DFT results

crystal & symmetry & system & functional & remark & result \\
\hline
hafnon (hafnium(IV) silicate) & - & interstitial H atom (H_i), in the lowest form on its migration path & DFT (r2SCAN) & not checked against measurements & relaxation volume for q = -1, EF at the VBM 2.9 Å³; trace of the relaxation volume tensor for q = -1, EF at the CBM -1.1 Å³ \\
melt-quenched amorphous InGaZnO4 (quench rate 270 K/ps) & - & H atom (neighbours Zn at 1.59 Å (which has 3 O), Zn at 2.02 Å (4 O); nearest O at 2.65 and 2.66 Å) at interstitial H (charge -1; as H on metal; nearest metals Zn at 1.6 Å, Zn at 2.0 Å, In at 2.7 Å, Ga at 2.8 Å and Zn at 3.1 Å) & HSE06 on r2SCAN geometries & such values missed their lab check, which had only other elements; a learned potential made the glass; usually not the lowest form at this charge; includes a lasting rearrangement of the glass & ²H quadrupole coupling constant C_Q 0.056 MHz; electric field gradient asymmetry parameter 0.28 \\
clean C54-TiSi2(001) & - & reaction Ru(tmm)(CO)3 → Ru(CO)3* + tmm* (Ru(tmm)(CO)3 = tricarbonyl(trimethylenemethane)ruthenium), 1.57 nm² cell, gas at 10 Pa & transition-state theory on rev-vdW-DF2//r2SCAN+rVV10 & this method missed its lab check on sticking probabilities; from a constrained structure, not a true saddle; the slab has a lower form; with estimated vibrations & log10(r_net / s⁻¹) per site at 150 °C, competing reactions neglected 4.2; log10(r_net / s⁻¹) per site at 250 °C, competing reactions neglected 4.2; log10(r_net / s⁻¹) per site at 350 °C, competing reactions neglected 4.1; log10(r_net / s⁻¹) per site at 450 °C, competing reactions neglected 4.1 \\
non-crystalline Al2O3 with 7.2 surface OH groups per square nanometer & - & reaction O-H* + MoO2Cl2 → O-MoO2Cl* + HCl at a full inhibitor layer of isopropanol (bound by iPrOH + OH* → C3H7O* + H2O; 3.6 per nm²), 1.11 nm² cell, gas at 10 Pa & transition-state theory on ωB97M-V//r2SCAN+rVV10 & not checked against measurements; one patch of a glass that a learned potential made; the slab has a lower form; with estimated vibrations & log10(r_net / s⁻¹) per site at 250 °C, competing reactions neglected -1.5; log10(r_net / s⁻¹) per site at 400 °C, competing reactions neglected -1.5; log10(r_net / s⁻¹) per site at 550 °C, competing reactions neglected -1.4 \\
splitting of an adsorbed C2H6 molecule into 2 CH3 adspecies on Al/Ni-terminated NiAl(110) & - & - & harmonic transition-state theory on RPBE//rev-vdW-DF2 & the surface itself rearranges; the reactant is unbound in this method, so this means little & log₁₀ of the forward rate constant kf (s⁻¹) at 200 °C -20.5; log₁₀ of the forward rate constant kf (s⁻¹) at 300 °C -14.9; log₁₀ of the forward rate constant kf (s⁻¹) at 400 °C -11.0 \\
YAl3N4 & Cm & Cu on Y's site, an ordered alloy & DD-RSH-CAM & not converged with the cell's size; less sure for a partly filled d or f shell; this method missed its lab check & charge-state transition level (4+/2+) referenced to the VBM 1.05 eV; charge-state transition level (4+/2+) under the CBM 3.21 eV \\
bixbyite In2O3 & Ia-3 & C on O's site next to C on O's site, charge +4, C1 symmetry, local vibrational mode: the highest of 6 found about its light atoms, shared by the defect's C and C & DFT (r2SCAN) & its lab check passed, but had no case like this; further local modes may be missing & harmonic vibrational frequency 1407 cm-1; harmonic vibrational frequency with carbon-13 substituted for both of the defect's carbon-12 atoms 1353 cm-1 \\
clean Si0.25Ge0.75(001)-2×1 & - & gain peak (mostly the antisymmetric Si-H stretch of SiH3 bonded to Si) in the infrared difference spectrum (after less before, reacting groups only, field normal to the surface, 20 cm-1 line width) of the step Si2H6(g) → Si2H5* + H* (at the two atoms of one dimer (bare Si and bare Si)), 2.5 nm² cell & r2SCAN+rVV10 & the product may have lower forms & harmonic frequency 2219 cm-1 \\